interstitial H in amorphous Al-Sn-Zn oxide (Al:Sn:Zn = 1:2:4), 12 sampled sites that can trap electrons, Fermi level at the conduction band minimum by hybrid DFT (HSE06) (remark: a learned potential made the glass; not checked against measurements) => fraction of sites for which q = +1 is the stable charge state 83 %, fraction of sites for which q = -1 is the stable charge state 17 %
single H trapped at an O vacancy in amorphous In–Ga–O with an In:Ga cation ratio of 2:1, electron chemical potential at the CBM, 18 sampled sites that can bind excess electrons by DFT (r2SCAN) (remark: a learned potential made the glass; not checked against measurements) => fraction of sites for which q = +1 is the stable charge state 100 %
H interstitial in amorphous In-Sn-Zn-O (In:Sn:Zn = 3:1:2), electron chemical potential at the CBM, 18 sampled sites that can bind excess electrons by DFT (r2SCAN) (remark: a learned potential made the glass; not checked against measurements) => fraction of sites for which q = +1 is the stable charge state 100 %
interstitial H in amorphous Ga-Sn-Zn oxide (Ga:Sn:Zn = 1:2:4), 12 sampled sites that can trap electrons, Fermi level at the conduction band minimum by HISS (remark: a learned potential made the glass; not checked against measurements) => fraction of sites for which q = +1 is the stable charge state 67 %, fraction of sites for which q = -1 is the stable charge state 33 %